Computed values

PET-OMat-S+D3(BJ) (machine-learned potential) run on Cd6TeS5 (P31m) finished: cell volume per atom = 26.6 Å³ per atom
evGW0@r2SCAN run on Cs2SnCl4I2 (I4/mmm) finished: calculated band-gap energy = 3.88 eV
r²SCAN run on SrCoPdO6 (P-31m), +2% uniaxial strain along [0001] finished: average strain perpendicular to the loading direction = -0.457 %
r²SCAN run on SrSnTi2O6 (R3) finished: direction-averaged hole mass mh (harmonic mean) = 1.005 m₀, G_VRH = 40.12 GPa, VRH-averaged elastic modulus E = 102.1 GPa, second-order elastic constant C11 = 204.5 GPa, second-order elastic constant C12 = 93.78 GPa